crystal	system	theory	remark	result
(0001) face of beta-Si$_3$N$_4$ bearing 6.0 NH$_2$ and 6.0 NH species per square nanometre	N atom (in CH5GaN; bonded to 2 H and Ga; accepting 2 H bonds from N, donating an H bond to N) of the adsorbed product of the step N-GaMe2* + NH3 → N-GaMe(NH2)* + CH4 (earlier: GaMe3 binds at N-H and loses Me as CH4), at a coverage of 0.67/nm²	HSE06 ΔSCF on r²SCAN+rVV10 geometries	its lab check passed, but had no case like this; the product may have lower forms	N 1s XPS binding energy referred to the vacuum level of the surface before adsorption and calibrated to a single measured peak 401.23 eV; E$_B$(N 1s) − E$_B$(substrate N 1s) 0.79 eV
amorphous SiO$_2$ bearing 4.1 OH groups per square nanometer	N atom (in a molecule with no bond to the surface; bonded to 2 C and Si) of intact adsorbed SiH(NMe2)3, at a coverage of 0.69/nm²	PBEsol ΔSCF on r²SCAN+rVV10 geometries	its lab check passed, but had no case like this; one small patch, and a learned potential made the glass; the surface is metastable, as it has a lower form	N 1s XPS binding energy referred to the vacuum level of the surface before adsorption and calibrated to a single measured peak 404.10 eV